Simulation summary

[PBEsol + dilute-defect thermodynamics with r2SCAN vibrations] Si₂V in #180, Si_V (remark: not checked against measurements): log10 of the equilibrium concentration per lattice site at 400 °C (stoichiometric crystal) = -22.1, log10 of the equilibrium concentration per lattice site at 400 °C (0.2 at.% excess Si) = -3.9, log10 of the equilibrium concentration per lattice site at 400 °C (0.2 at.% excess V) = -34.3
[r2SCAN + dilute-defect thermodynamics with r2SCAN vibrations] W5Si3 in I4/mcm, Si on W's site, site of multiplicity 4 and symmetry -42m (remark: not checked against measurements): log10 of the equilibrium concentration per lattice site at 400 °C (stoichiometric crystal) = -10.4, log10 of the equilibrium concentration per lattice site at 400 °C (0.2 at.% excess Si) = -4.2, log10 of the equilibrium concentration per lattice site at 400 °C (0.2 at.% excess W) = -12.7
[r2SCAN + dilute-defect thermodynamics with r2SCAN vibrations] Ru₂Si in #62, Siᵢ, Si-Ru dumbbell on Ru's site, oriented about ⟨001⟩ (remark: not checked against measurements): log10 of the equilibrium concentration per lattice site at 400 °C (stoichiometric crystal) = -20.4, log10 of the equilibrium concentration per lattice site at 400 °C (0.2 at.% excess Ru) = -23.6, log10 of the equilibrium concentration per lattice site at 400 °C (0.2 at.% excess Si) = -17.2
[r2SCAN + dilute-defect thermodynamics with r2SCAN vibrations] CoSi in #198, V_Co (remark: this method missed its lab check on diffusion in compounds; the vibrations' electronic state is unsure): log10 of the equilibrium concentration per lattice site at 400 °C (stoichiometric crystal) = -7.7, log10 of the equilibrium concentration per lattice site at 400 °C (0.2 at.% excess Co) = -10.3, log10 of the equilibrium concentration per lattice site at 400 °C (0.2 at.% excess Si) = -2.4